DFT results

At the r²SCAN+SOC level, Zn4CdTe5 (#156) shows a undoped carriers of each sign (600 K) of 9e+13 per cm³ and a undoped carriers of each sign (900 K) of 8.7e+15 per cm³.
According to HSE06+SOC, BiMgBa2Sb (#36) has a undoped carriers of each sign (600 K) of 9.1e+15 per cm³ and a undoped carriers of each sign (900 K) of 2.8e+17 per cm³.
At the r²SCAN+SOC level, RhNiAs (#129) (remark: The undoped crystal's own electrons and holes change the coefficient by 10 μV/K or more up to 10²¹ per cm³ at 300 K, up to 10²¹ at 600 K and up to 10²¹ at 900 K, and the second set's often at heavier doping and lower temperature too. Those values, of which some even have their sign reversed, hang on the overlap, and on giving electrons and holes the same relaxation time. r2SCAN can close a real gap. HSE06 gives these bands no gap) shows a undoped carriers of each sign (300 K) of 1.5e+21 per cm³, a undoped carriers of each sign (600 K) of 1.6e+21 per cm³ and a undoped carriers of each sign (900 K) of 1.7e+21 per cm³.
At the HSE06+SOC level, AuCs3Ge4 (#59) shows a undoped carriers of each sign (600 K) of 9.6e+14 per cm³ and a undoped carriers of each sign (900 K) of 9.8e+16 per cm³.
According to r²SCAN+SOC, theta-TaN (remark: The undoped crystal's own electrons and holes change the coefficient by 10 μV/K or more up to 10¹⁹ per cm³ at 300 K, up to 10²⁰ at 600 K and up to 10²⁰ at 900 K, and the second set's often at heavier doping and lower temperature too. Those values hang on the overlap, and on giving electrons and holes the same relaxation time. r2SCAN can close a real gap. HSE06 gives these bands no gap) has a undoped carriers of each sign (300 K) of 3.1e+19 per cm³, a undoped carriers of each sign (600 K) of 5.5e+19 per cm³ and a undoped carriers of each sign (900 K) of 8.9e+19 per cm³.
According to r²SCAN+SOC, Mg3Hg2Se5 (I-4m2) (remark: The undoped crystal's own electrons and holes change the coefficient by 10 μV/K or more up to 10¹⁸ per cm³ at 900 K, and the second set's often at heavier doping and lower temperature too. Those values hang on the gap, and on giving electrons and holes the same relaxation time. r2SCAN usually makes a gap too narrow. HSE06 gives these bands a gap of 1.35 eV) has a undoped carriers of each sign (600 K) of 3e+15 per cm³ and a undoped carriers of each sign (900 K) of 1.2e+17 per cm³.
At the r²SCAN+SOC level, chalcopyrite CuBSe2 shows a undoped carriers of each sign (900 K) of 1.7e+15 per cm³.
According to HSE06+SOC, wurtzite CdSe has a undoped carriers of each sign (900 K) of 2.6e+15 per cm³.